(110) YSc<sub>4</sub> surface (space group I4/mmm, no. 139), film 4.7 angstroms in thickness | HSE06 hybrid DFT | calculated band gap 0.00 eV
(010) PbSnSTe surface (space group P2<sub>1</sub>/m, no. 11), film 10.8 angstroms in thickness | HSE06 hybrid DFT | calculated band gap 0.99 eV